Within r2SCAN+rVV10, Pb-doped antipolar orthorhombic Pbca ZrO2 with 9.38% Pb on the cation sites and 4.69% charge-compensating O vacancies on the O sites (cell and ions relaxed to zero stress, single Zr29Pb3O61 SQS cell) is found to have a mean Bader charge of Pb of 1.36 e, a mean Bader charge of Zr of 2.67 e and a mean Bader charge of O of -1.34 e.
Pb-doped antipolar orthorhombic Pbca HfO2 with 3.12% Pb on the cation sites and 1.56% charge-compensating O vacancies on the O sites (cell and ions relaxed to zero stress, single Hf31PbO63 SQS cell) was studied in r2SCAN+rVV10, where its mean Bader charge of Pb equals 1.37 e, its mean Bader charge of Hf equals 2.73 e and its mean Bader charge of O equals -1.36 e.
Pb:Hf0.5Zr0.5O2 in the non-polar Pbcn phase, with Pb on 3.12% of cation sites and compensating V_O on 1.56% of O sites (cell and ions relaxed to zero stress, single Zr16Hf15PbO63 SQS cell) was studied in r2SCAN+rVV10, where its mean Bader charge of Pb equals 1.37 e, its mean Bader charge of Hf equals 2.73 e, its mean Bader charge of Zr equals 2.70 e and its mean Bader charge of O equals -1.36 e.
Within r2SCAN+rVV10, polar orthorhombic (Pca21) Hf0.5Zr0.5O2 with Pb on 9.38% of the cation sites and compensating vacancies on 4.69% of the O sites (stress-free, one quasi-random Zr15Hf14Pb3O61 cell) is found to have a mean Bader charge of Pb of 1.36 e, a mean Bader charge of Hf of 2.71 e, a mean Bader charge of Zr of 2.68 e and a mean Bader charge of O of -1.35 e.